{"formula": "Ac3GaN", "sg": "Pnma", "xc": "r²SCAN", "volume [Å³ per atom]": 29.4}
{"formula": "NiGa", "sg": "P6/mmm", "xc": "anisotropic Eliashberg theory in PBEsol", "superconducting temperature by anisotropic Eliashberg theory [K]": 0.0}